compound; symmetry; system; functional; result; experimental value
Zn3P2; P-3m1, #164; -; PET-MAD-S 1.6 (machine-learned potential); E_f -0.14 eV per atom; Zn3P2 (P42/nmc): formation enthalpy = -165.3 kJ/mol (298 K)
GaAlAs2; P3m1, #156; -; GLLB-SC; calculated lowest direct band-gap energy E_dir 1.560 eV; -
cuprite (Cu2O); -; (001) biaxial strain, ε_∥ = +2.4%, ε_⊥ = 0; AM05; softest optical mode frequency at q = 0 (negative if unstable) 64.58 1/cm; -
Al4P3As; Amm2, #38; -; r2SCAN meta-GGA; average volume per atom 21.1 A^3/atom; -
HfSnSe4; P-3m1, #164; -; optB88-vdW; calculated energy band gap 0.43 eV; -
Si2CGe; Cm, #8; under +2.4% shear between [010] and [001]; DFT (PBEsol); "density of electronic states g(E) within roughly 0.2 eV on either side of the Fermi level 0.135 states/eV per atom; E_strain 1.976 meV/atom; τ_shear 1.736 GPa"; -
GeHf2O6; C222, #21; biaxial ε_∥ = +1.5%, (100) plane; DFT (PBE); "orientationally averaged electronic relative permittivity ε_r,∞ 2.633; n_∞ (orientational average) 1.623"; -
gamma-TiAl; -; -; DFT (PBEsol); "density of electronic states g(E) within roughly 0.2 eV on either side of the Fermi level 0.910 states/eV per atom; mean carrier speed at the Fermi energy 3.671 10⁵ m/s"; -
As2Se3; -; two-dimensional structure, both in-plane lattice constants changed by +2.4%; HSE06@PBE; electron affinity 3.45 eV; -
CrNbO4; I-4m2, #119; biaxial ε_∥ = +1%, (110) plane; HSEsol; magnetic moment per atom 0.50 μB/atom; -
K2AuGaI6; P4/mmm, #123; -; SevenNet-0 (machine-learned potential); average volume per atom 39.6 A^3/atom; -
TaNb2P3; P-3m1; -; DFT (PBE); density of electronic states g(E) within roughly 0.2 eV on either side of the Fermi level 0.727 states/eV per atom; -